Calculated properties

* Mo3PbO8 in Immm: HSE06 hybrid DFT (remark: doubtful: it includes the strain energy of another functional's geometry) mixing energy relative to PbO2 and MoO2 in the P42/mnm structure -7.521 meV atom⁻¹